Computed values

Formula	Space group	System	Functional	Remark	ΔHf [eV atom⁻¹]
tetragonal Co2Si3Zr	I4/mmm	-	r2SCAN	-	-0.63
hexagonal AsLaPd	P-6m2	-	RPA@r²SCAN	-	-1.30
trigonal C4NbSiTa2	P3m1	-	PBEsol	-	0.05
tetragonal Ag2Co4TaTi	P-4m2	-	PBEsol	-	0.04
MnPt4Zn3	Pmmm	-	MACE-MPA-0 (machine-learned potential)	-	-0.54
trigonal AuCoPd2Sn4	P-3m1	-	mBEEF	-	-0.38
trigonal AlAs2N2Sb3	P3m1	-	MACE-MPA-0 (machine-learned potential)	-	-0.02
rhombohedral MgPb3SnTe5	R3m	R3m configuration, 21% heteroatomic pairs	MACE-MPA-0 (machine-learned potential)	-	-0.48
Hf6InGaN	F-43m	-	HSE06	doubtful: it includes the strain energy of another functional's geometry	-0.56
Zn3CdHfO6	R3m	-	PBEsol	-	-1.67
Hf3SbN	Pm-3m	-	r2SCAN	-	-0.73
monoclinic Co3Hf2Ni4	C2/m	-	optPBE-vdW	doubtful: it includes the strain energy of another functional's geometry	-0.39
monoclinic Ag2YZn	C2/c	-	AM05	doubtful: it includes the strain energy of another functional's geometry	-0.27
tetragonal Nb5Sn2V	P-4m2	-	r2SCAN	-	-0.18
rhombohedral CoCuLu2O6	R-3	-	r2SCAN	-	-2.38
tetragonal FePt4Zn	P4/mmm	-	LDA	-	-0.28
orthorhombic Ag5Zn3	Cmmm	-	MACE-MPA-0 (machine-learned potential)	-	-0.04
orthorhombic AuCs2P	Cmcm	-	SG4	-	-0.40
AgAuSn	F-43m	-	RPA@r²SCAN	-	-0.01
Cr3GaN	Cmcm	-	MACE-MPA-0 (machine-learned potential)	-	-0.26
hexagonal InPd3Sn2	P6_3/mmc	-	revTPSS	doubtful: it includes the strain energy of another functional's geometry	-0.49
tetragonal AlAu2BSe4	I-4	-	r2SCAN	-	-0.27
tetragonal CoPdTi2	P4/mmm	-	optB88-vdW	-	-0.48
Rb2Au2SeS5	C2	-	TPSS	doubtful: it includes the strain energy of another functional's geometry	-0.42
Mg2TaSe3	P-3m1	-	PBEsol	-	-0.76
cubic Nb2O7Sc2	Fd-3m	-	PBEsol	-	-3.00
ZnGa2SiO6	P-6m2	-	SevenNet-0 (machine-learned potential)	doubtful: it includes the strain energy of another functional's geometry	-1.79
tetragonal B2C2Lu	P4/mbm	-	revTPSS	doubtful: it includes the strain energy of another functional's geometry	-0.54
cubic CdPt4U	F-43m	-	rVV10	not the ground state	-0.62
cubic Cd3I3Sb	Pm-3m	-	r2SCAN	-	-0.47
PbNi2F6	P-31m	-	r²SCAN+rVV10	doubtful: it includes the strain energy of another functional's geometry	-2.40
V4WCr3N4	Amm2	-	MACE-MPA-0 (machine-learned potential)	-	-0.72